crystal & symmetry & system & method & remark & result \\
\hline
gas-phase ion-pair formation e⁻ + InMe2(NiPr2) → InMe(NiPr2)⁺ + CH3⁻ + e⁻ & - & - & r2SCAN-D4//ωB97X-D3(BJ) & not checked against measurements & thermodynamic energy threshold E_thr at 0 K 8.09 eV \\
adsorbed layer of Ni atoms on Al/Ni-terminated NiAl(110) & - & simulation cell of 0.94 nm² in the surface plane & rev-vdW-DF2 & - & work function of the adsorbate-covered surface at 1.1 per nm² 4.69 eV; mean net charge per adsorbate from Bader analysis, coverage 1.1 per nm² -0.66 e; work function of the adsorbate-covered surface at 17.0 per nm² 5.16 eV; mean net charge per adsorbate from Bader analysis, coverage 17.0 per nm² -0.36 e; work function of the adsorbate-covered surface at 19.2 per nm² 5.13 eV; mean net charge per adsorbate from Bader analysis, coverage 19.2 per nm² -0.32 e \\
reaction CoH2Cl⁺(g, rearranged) → CoH2(g) + Cl⁺(g) & - & - & ωB97M-V//ωB97X-D3(BJ) & not checked against measurements & dissociation energy at 0 K 8.33 eV \\
melt-quenched amorphous InGaZnO4 (quench rate 3 K/ps) & - & O atom (bonded to 1 In and 2 Ga at 1.87 to 2.07 Å), undefected host, quenched structure no. 5 & r2SCAN with semicore states & such values missed their lab check; a learned potential made the glass & ¹⁷O quadrupolar coupling constant C_Q 5.25 MHz \\
C & Fd-3m & in uniaxial strain normal to (111), lateral lattice held & PBEsol & - & σ_true (tension, ε = 15%) 86.1 GPa \\
SiH2(NEt2)2 adsorbed on bare TiN(100) & - & adsorbed without dissociation, 0.56/nm² & rev-vdW-DF2 & - & shortest adsorbate–surface Si–N distance 1.77 angstrom \\
amorphous SiO2 with 4.1 OH per nm² & - & reaction [C2H3O2]* + Ru(tmm)(CO)3 → [C2H3O2]Ru(tmm)(CO)2* + CO (Ru(tmm)(CO)3 = tricarbonyl(trimethylenemethane)ruthenium) at a full inhibitor layer of acetic acid (bound by AcOH + OH* → C2H3O2* + H2O; 3.4 per nm²), less one molecule per cell,, 1.45 nm² cell & r2SCAN+rVV10 & not checked against measurements; one patch of a glass that a learned potential made; the slab has a lower form & energy change of reaction from isolated reactants to adsorbed products 0.80 eV; energy of the separated products relative to the separated reactants 0.98 eV \\
WOCl4(ads) on Si0.5Ge0.5(100)-(2×1)-H, with two H per dimer, one on each atom & - & adsorbed without dissociation, 0.82/nm² & r2SCAN+rVV10 & the gap nearly closes, so it's sensitive to the cell and method; one random arrangement of the alloy & E_def(surface) 0.05 eV; E_def(adsorbate) 0.05 eV; adsorbate-surface interaction energy relative to the deformed fragments -0.81 eV; nonlocal dispersion component of E_ads -0.42 eV; change in zero-point vibrational energy on adsorption 0.01 eV; maximum adsorbate vibrational wavenumber (harmonic approximation) 1045 cm-1 \\
gaseous SnH3(vinyl) & - & name: trihydrido(vinyl)tin & ωB97M-V without VV10//ωB97X-D3(BJ) & not checked against measurements & static electronic polarizability (α_xx + α_yy + α_zz)/3 9.99 Å^3 \\
bare Cu(111) & - & S atom (in OS; bonded to O, and to 2 Cu of the surface) of reacted SOCl2 (split into OS (on Cu) and 2 × Cl (on Cu)), coverage 1.14 per nm² & RPBE ΔSCF on r2SCAN+rVV10 geometries & other products may be lower & S 2p3/2 core-level binding energy relative to E_F (calibrated against one experimental peak) 162.29 eV \\
aqueous-phase reaction of SiF3(OSiH3) with H2SO4 to form SiF3(OS(O)2(OH)) and SiH3(OH) & - & undissociated solutes at 1 mol L⁻¹ in pure water, no explicit solvent molecules & r2SCAN-D4/SMD//B3LYP-D4 & checked against only a few measurements & Gibbs free energy change for the reaction at 25 °C 49.2 kJ/mol \\
[Ge(OH)4](aq) + C2H4O3(aq) = [Ge(C2H2O3)(OH)2(H2O)](aq) + H2O & - & ligand, in any protonation state: glycolate & LC-ωPBE-D3(BJ)/SMD//B3LYP-D4 with no outer waters & not checked against measurements, and ωB97M-V/SMD's mean absolute error on binding constants is 8.1 log units & common logarithm of the reaction equilibrium constant at 25 °C -1.1 \\
non-crystalline Ga2O3 & - & Ga atom (bonded to 4 O; 3.50 Å from the defect) at interstitial H (charge -1; as H on metal; nearest metals Ga at 1.5 Å, Ga at 2.9 Å, Ga at 2.9 Å, Ga at 3.0 Å and Ga at 3.3 Å) & HSE06 on r2SCAN geometries & such values missed their lab check; a learned potential made the glass; usually not the lowest form at this charge; the sign means little, as η is near 1 & C_Q (e²qQ/h) of ⁷¹Ga 13.6 MHz \\
a single Mo adatom on Al(110) & - & - & r2SCAN+rVV10 & the adatom is metastable, as it's lower once it enters or rearranges the surface & place-exchange energy with a surface atom -1.280 eV \\
isolated C⁰–Si⁰ atom pair & - & collision: head-on, energy: CM frame, electronic state: lowest found & scalar-relativistic ωB97M-V & not checked against measurements & distance of closest approach at 1 eV 1.289 angstrom; distance of closest approach at 3 eV 1.235 angstrom; distance of closest approach at 10 eV 1.112 angstrom; distance of closest approach at 30 eV 0.929 angstrom; distance of closest approach at 100 eV 0.667 angstrom; distance of closest approach at 300 eV 0.4645 angstrom \\
Al_BV_N in an unsupported honeycomb BN monolayer (h-BN) & - & - & r2SCAN+rVV10 & a lower bound, as the guest's own compounds aren't counted; not checked against measurements & neutral defect formation energy (B-rich, Al from fcc Al) 4.81 eV; neutral defect formation energy (N-rich, Al from fcc Al) 4.81 eV \\
amorphous In-Ga-Zn-O (In:Ga:Zn = 1:3:2) & - & Zn atom (bonded to 4 O at 1.90 to 2.06 Å), undefected host, quenched structure no. 5 & r2SCAN & such values missed their lab check; a learned potential made the glass & ⁶⁷Zn quadrupolar coupling constant C_Q -24.2 MHz; quadrupole asymmetry parameter η 0.28 \\
gaseous Y(NH2) & - & name: amidoyttrium & binary-encounter-Bethe (BEB) theory on Hartree-Fock orbitals with an ωB97M-V threshold & not checked against measurements; Hartree-Fock's electronic state may differ from DFT's & ionization rate constant K_iz for Maxwellian electrons at T_e = 2 eV 3.5e-15 m³/s; ionization rate constant K_iz for Maxwellian electrons at T_e = 3 eV 1.3e-14 m³/s; ionization rate constant K_iz for Maxwellian electrons at T_e = 5 eV 4.1e-14 m³/s; ionization rate constant K_iz for Maxwellian electrons at T_e = 10 eV 1.2e-13 m³/s \\
gaseous GaMe2(NMe2)⁻ & - & doublet, anion of: (dimethylamido)dimethylgallium & ωB97X-D3(BJ) & the ion is at best metastable & charge on the Ga atom from Hirshfeld population analysis (HPA) 0.08 e; Hirshfeld charge per methyl ligand -0.32 e; net charge on the dimethylamino ligand from Hirshfeld population analysis -0.43 e; Hirshfeld atomic spin population of gallium 0.69; Hirshfeld spin population of each methyl group bound to the central atom 0.1; dimethylamido ligand spin population from Hirshfeld analysis 0.11 \\
GaN(10-10) (clean surface) & - & surface N atom (bonded to 3 Ga, and to Hf of the adsorbate; 0.2 Å above the adsorbate-free surface's top heavy atom) beside the adsorbed product of the step Hf(NMe2)4 → Hf(NMe2)3* + NMe2*, coverage 1.01 × 10¹⁴ cm⁻² & r2SCAN ΔSCF on r2SCAN+rVV10 geometries & its lab check passed, but had no case like this; the product may have lower forms & N 1s XPS binding energy referred to the vacuum level of the surface before adsorption and calibrated to a single measured peak 401.98 eV; ΔBE(N 1s) vs. the substrate peak 0.19 eV; N 1s BE shift from the substrate line (initial-state part only) 0.37 eV; final-state contribution to the N 1s core-level shift relative to the substrate peak -0.18 eV \\
gas-phase reaction MoCl5(NCMe) → MoCl5 + MeCN & - & NCMe: acetonitrile & PBE0-D3(BJ) & - & reactant Mo-N distance to the leaving group 2.219 angstrom; total bond order to the leaving ligand (Wiberg-Mayer analysis) 0.33; compliance-based force constant of the bond that breaks 98 N/m; Bader fragment charge of the leaving ligand before dissociation 0.09 e; electronic bond dissociation energy without fragment relaxation 111 kJ/mol \\
V_O in a-In-Ga-Zn-O (In:Ga:Zn = 4:1:1) & - & E_F − E_CBM = 0, Δμ = 0 with respect to ½O2 & HSE06 & a learned potential made the glass; not checked against measurements & σ_Ef at the most stable site, over samples, q = +2 0.34 eV; σ_Ef at the most stable site, over samples, q = 0 0.14 eV \\
bare Pt(111) slab & - & full inhibitor layer of trimethoxy(propyl)silane (bound by Si(nPr)(OMe)3 → SiC6H15O3* + ½ H2), 1.67 nm² periodic slab, molecular surface concentration 1.8 nm⁻² & r2SCAN+rVV10 & - & diameter of the largest gap after removing the most weakly bound molecule 5.9 angstrom; surface coverage θ from the molecules' van der Waals radii 0.89; maximum pinhole diameter 1.7 angstrom; mean molecular height above the surface, measured to the topmost atom 6.5 angstrom \\
[TaO(OH)3(H2O)2](aq) + H3PO4(aq) = [Ta(HPO4)(OH)3(H2O)2](aq) + H2O & - & ligand, in any protonation state: phosphate & ωB97M-V/C-PCM//B3LYP-D4 with no outer waters & not checked against measurements, and ωB97M-V/SMD's mean absolute error on binding constants is 8.1 log units & common logarithm of the reaction equilibrium constant at 25 °C 7.7 \\
aqueous half-reaction [WO(OH)3(H2O)2] + e⁻ ⇌ [W(OH)5(H2O)]⁻ & - & - & LC-ωPBE-D3(BJ)/SMD//B3LYP-D4 with no outer waters and a literature proton hydration energy & the same calculation in ωB97M-V/SMD missed its lab check; the method's mean absolute error on like measurements is 0.44 V & standard electrode potential relative to the standard hydrogen electrode (SHE) -1.44 V \\
free-standing (111) slab of polar orthorhombic (Pca21) HfO2 with 4 cation layers & - & P_s along c, 1×2 surface mesh, O²⁻ added to and removed from the positive and negative faces respectively, 1 each per 90 Å² cell & r2SCAN+rVV10 & not checked against measurements & mean cation–O bond length for 2-coordinate O on the positively polarized surface 2.00 angstrom; average q_Bader of O bound to 2 cations (P+ face) -1.26 e; mean cation–O bond length for 3-coordinate O on the positively polarized surface 2.14 angstrom; average q_Bader of O bound to 3 cations (P+ face) -1.33 e; mean cation–O bond length for 4-coordinate O on the positively polarized surface 2.21 angstrom; average q_Bader of O bound to 4 cations (P+ face) -1.35 e \\
the gas-phase dissociation IrCl4 → IrCl3 + Cl & - & - & r2SCAN-D4//ωB97X-D3(BJ) & not checked against measurements & bond dissociation energy D_0 2.63 eV \\
β-Si3N4(0001) functionalized with NH2 at 6.0/nm² and NH at 6.0/nm² & - & band of the antisymmetric N-H stretch of hydrogen-bonded NH2 bonded to Si (one mode per cell) at the reacting site after the step N-H* + MoCl5 → N-MoCl4* + HCl, lateral cell size 1.5 nm² & r2SCAN+rVV10 & such values missed their lab check in r2SCAN+rVV10; the product may have lower forms & ν̃_harm 3558 cm-1; harmonic wavenumber ν̃ of the deuterated analogue (D instead of H) 2620 cm-1 \\
D011 Al3Ni & - & monocrystalline with (111) top facet, current flow along [10-1], zero surface specularity & r2SCAN + a Boltzmann size-effect model & not checked against measurements; its bulk resistivity comes from a calculation that missed its lab check & ρ(295 K) of a square wire, w = h = 5 nm 51.7 μΩ-cm; ρ(295 K) of a square wire, w = h = 10 nm 33.1 μΩ-cm; ρ(295 K) of a square wire, w = h = 20 nm 23.6 μΩ-cm \\
process SiCl(NH3)(g) + e⁻ → Si(NH3)(g) + Cl⁺(g) + 2e⁻ & - & - & B2GP-PLYP-D3(BJ)//ωB97X-D3(BJ) & not checked against measurements & thermodynamic energy threshold E_thr at 0 K 17.14 eV \\
ordered In0.75Al0.25As & P-43m & Ni at the In position, ordered alloy & r2SCAN+rVV10 with HSE06 band edges & this method missed its lab check on levels & zero-phonon energy for electron capture at a centre of charge 0 0.57 eV; relaxation energy E_rel (electron capture, initial charge 0) 0.19 eV; average phonon energy ⟨ħω⟩ for electron trapping at a defect of charge 0 20 meV; lower limit of the Huang-Rhys parameter for electron capture at q = 0 9.4; classical barrier height E_b for radiationless electron capture at defect charge 0 0.19 eV; spectral width of the emission at T = 300 K (e⁻ capture, initial q = 0) 0.24 eV \\
isolated Si⁰–Mn⁰ atom pair & - & lowest state identified, spin-unrestricted SCF & scalar-relativistic r2SCAN & - & number of excess majority-spin electrons at a distance of 0.45 Å 1; number of excess majority-spin electrons at a distance of 0.5 Å 1; number of excess majority-spin electrons at a distance of 0.6 Å 1; number of excess majority-spin electrons at a distance of 0.7 Å 1; number of excess majority-spin electrons at a distance of 0.8 Å 1; number of excess majority-spin electrons at a distance of 0.9 Å 1 \\